{"compound": "Bi3GaSb2O11", "space_group": "Pc", "method": "r2SCAN+SOC", "valence-band spin splitting Δv [meV]": 0.00, "spin-orbit-induced spin splitting in the conduction band [meV]": 47, "conduction-band spin-splitting constant α [eV Å]": 0.27}
{"compound": "FrNa2NbO4", "space_group": "I-42m", "method": "r2SCAN+SOC", "valence-band spin splitting Δv [meV]": 0.00, "spin-orbit-induced spin splitting in the conduction band [meV]": 0.00}
{"compound": "GeRuS", "space_group": "Pmn2_1", "method": "r2SCAN+SOC", "valence-band spin splitting Δv [meV]": 63, "spin-orbit-induced spin splitting in the conduction band [meV]": 51}
{"compound": "Ti3Sn5S12", "space_group": "Pm", "method": "r2SCAN+SOC", "valence-band spin splitting Δv [meV]": 2, "spin-orbit-induced spin splitting in the conduction band [meV]": 0.00}
{"compound": "RhSnTe", "space_group": "P2_1/c", "method": "r2SCAN+SOC", "valence-band spin splitting Δv [meV]": 0.00, "VB spin-splitting coefficient α [eV Å]": 0.00, "spin-orbit-induced spin splitting in the conduction band [meV]": 0.00, "conduction-band spin-splitting constant α [eV Å]": 0.00}
{"compound": "CsLiCeO3", "space_group": "Cmcm", "method": "r2SCAN+SOC", "valence-band spin splitting Δv [meV]": 0.00, "VB spin-splitting coefficient α [eV Å]": 0.00, "spin-orbit-induced spin splitting in the conduction band [meV]": 0.00, "conduction-band spin-splitting constant α [eV Å]": 0.00}
{"compound": "BaAl2GeO6", "space_group": "C2/c", "method": "r2SCAN+SOC", "valence-band spin splitting Δv [meV]": 0.00, "VB spin-splitting coefficient α [eV Å]": 0.00, "spin-orbit-induced spin splitting in the conduction band [meV]": 0.00, "conduction-band spin-splitting constant α [eV Å]": 0.00}
{"compound": "RbNaSb2O4", "space_group": "C2", "method": "r2SCAN+SOC", "valence-band spin splitting Δv [meV]": 0.00, "spin-orbit-induced spin splitting in the conduction band [meV]": 10}
{"compound": "Tl3AtBr2", "space_group": "Immm", "method": "r2SCAN+SOC", "valence-band spin splitting Δv [meV]": 0.00, "VB spin-splitting coefficient α [eV Å]": 0.00, "spin-orbit-induced spin splitting in the conduction band [meV]": 0.00, "conduction-band spin-splitting constant α [eV Å]": 0.00}
{"compound": "Th3AsN3", "space_group": "R-3", "method": "r2SCAN+SOC", "valence-band spin splitting Δv [meV]": 0.00, "VB spin-splitting coefficient α [eV Å]": 0.00, "spin-orbit-induced spin splitting in the conduction band [meV]": 0.00, "conduction-band spin-splitting constant α [eV Å]": 0.00}
{"compound": "Cs4Re6Se13", "space_group": "C2/c", "method": "r2SCAN+SOC", "valence-band spin splitting Δv [meV]": 0.00, "VB spin-splitting coefficient α [eV Å]": 0.00, "spin-orbit-induced spin splitting in the conduction band [meV]": 0.00, "conduction-band spin-splitting constant α [eV Å]": 0.00}
{"compound": "K2HgTiO4", "space_group": "C2", "method": "r2SCAN+SOC", "valence-band spin splitting Δv [meV]": 13, "spin-orbit-induced spin splitting in the conduction band [meV]": 0.00, "conduction-band spin-splitting constant α [eV Å]": 0.05}
{"compound": "alpha-KAl(NH2)4", "method": "r2SCAN+SOC", "valence-band spin splitting Δv [meV]": 0.00, "spin-orbit-induced spin splitting in the conduction band [meV]": 0.00}
{"compound": "diopside (CaMgSi2O6)", "space_group": "C2/c", "method": "r2SCAN+SOC", "valence-band spin splitting Δv [meV]": 0.00, "VB spin-splitting coefficient α [eV Å]": 0.00, "spin-orbit-induced spin splitting in the conduction band [meV]": 0.00, "conduction-band spin-splitting constant α [eV Å]": 0.00}
{"compound": "Na2Sr3Br8", "space_group": "C2/m", "method": "r2SCAN+SOC", "valence-band spin splitting Δv [meV]": 0.00, "VB spin-splitting coefficient α [eV Å]": 0.00, "spin-orbit-induced spin splitting in the conduction band [meV]": 0.00, "conduction-band spin-splitting constant α [eV Å]": 0.00}
{"compound": "Rb2SrCeTe4", "space_group": "P2/m", "method": "r2SCAN+SOC", "valence-band spin splitting Δv [meV]": 0.00, "VB spin-splitting coefficient α [eV Å]": 0.00, "spin-orbit-induced spin splitting in the conduction band [meV]": 0.00, "conduction-band spin-splitting constant α [eV Å]": 0.00}
{"compound": "Ag3SbSe2S2", "space_group": "C2", "method": "r2SCAN+SOC", "valence-band spin splitting Δv [meV]": 16, "VB spin-splitting coefficient α [eV Å]": 0.72, "spin-orbit-induced spin splitting in the conduction band [meV]": 14, "conduction-band spin-splitting constant α [eV Å]": 0.66}
{"compound": "Si(SeO3)2", "space_group": "P21/c", "method": "r2SCAN+SOC", "valence-band spin splitting Δv [meV]": 0.00, "VB spin-splitting coefficient α [eV Å]": 0.00, "spin-orbit-induced spin splitting in the conduction band [meV]": 0.00, "conduction-band spin-splitting constant α [eV Å]": 0.00}
{"compound": "CuZnAuO4", "space_group": "Imma", "method": "r2SCAN+SOC", "valence-band spin splitting Δv [meV]": 0.00, "VB spin-splitting coefficient α [eV Å]": 0.00, "spin-orbit-induced spin splitting in the conduction band [meV]": 0.00, "conduction-band spin-splitting constant α [eV Å]": 0.00}
{"compound": "Cs2PdCdH6", "space_group": "Fm-3m", "method": "r2SCAN+SOC", "valence-band spin splitting Δv [meV]": 0.00, "VB spin-splitting coefficient α [eV Å]": 0.00, "spin-orbit-induced spin splitting in the conduction band [meV]": 0.00, "conduction-band spin-splitting constant α [eV Å]": 0.00}
{"compound": "Sr3TiNb4O15", "space_group": "Pc", "method": "r2SCAN+SOC", "valence-band spin splitting Δv [meV]": 0.00, "spin-orbit-induced spin splitting in the conduction band [meV]": 0.00}
{"compound": "Ba2AgInO4", "space_group": "P4/mmm", "method": "r2SCAN+SOC", "valence-band spin splitting Δv [meV]": 0.00, "VB spin-splitting coefficient α [eV Å]": 0.00, "spin-orbit-induced spin splitting in the conduction band [meV]": 0.00, "conduction-band spin-splitting constant α [eV Å]": 0.00}
{"compound": "α-BeH2", "method": "r2SCAN+SOC", "valence-band spin splitting Δv [meV]": 0.00, "VB spin-splitting coefficient α [eV Å]": 0.00, "spin-orbit-induced spin splitting in the conduction band [meV]": 0.00, "conduction-band spin-splitting constant α [eV Å]": 0.00}
{"compound": "C12H14N8S2", "space_group": "C2/c", "method": "r2SCAN+SOC", "valence-band spin splitting Δv [meV]": 0.00, "VB spin-splitting coefficient α [eV Å]": 0.00, "spin-orbit-induced spin splitting in the conduction band [meV]": 0.00, "conduction-band spin-splitting constant α [eV Å]": 0.00}